compound & method & remark & result \\
\hline
P63/mmc Mg(10-11) on Pnma Nb2C(011) & r2SCAN+rVV10 & - & work of separation (WoS) 2.50 J/m2; d$_{min}$ (film–substrate) 2.21 Å; work function of Mg minus that of Nb$_{2}$C -0.0412 eV \\
Pd$_{7}$Se$_{4}$ (100) on a GST124 (0001) substrate & r2SCAN+rVV10 & this method failed a lab check: work of separation & work of separation (WoS) 1.02 J/m2 \\